Calculated properties

According to PBEsol, the W₅V₄Nb(110) surface (space group P4/mmm) (film 6.5 angstroms in thickness) has a calculated band gap of 0.00 eV.